Task: estimate the PBEsol on r2SCAN geometries result for solute Ge atoms in tantalum hemicarbide (P-3m1) (rich limits from the elemental reference phases or the onset of spontaneous vacancy formation, neglecting secondary compound phases) (remark: the same calculation in r2SCAN missed its lab check).
Answer: activation energy for Ta-vacancy-mediated diffusion at equilibrium under Ta-rich conditions, referenced to the most stable site 8.89 eV and Q (V_Ta mechanism, equilibrium, C-rich, from the most stable site) 7.57 eV

Task: estimate the r²SCAN result for solute Bi atoms in ditantalum nitride (P-31m) (rich limits from the elemental reference phases or the onset of spontaneous vacancy formation, neglecting secondary compound phases) (remark: this method missed its lab check; this route is in doubt).
Answer: activation energy for Ta-vacancy-mediated diffusion at equilibrium under Ta-rich conditions, referenced to the most stable site 5.32 eV and Q (V_Ta mechanism, equilibrium, N-rich, from the most stable site) 3.78 eV

Q: What does optB86b-vdW on r2SCAN geometries give for solute Ti atoms in tantalum mononitride (P-62m) (rich limits from the elemental reference phases or the onset of spontaneous vacancy formation, neglecting secondary compound phases) (remark: the same calculation in r2SCAN missed its lab check; may not be converged with the cell's size; this route is in doubt)?
A: The activation energy for Ta-vacancy-mediated diffusion at equilibrium under Ta-rich conditions, referenced to the most stable site is 6.81 eV and the Q (V_Ta mechanism, equilibrium, N-rich, from the most stable site) is 4.13 eV.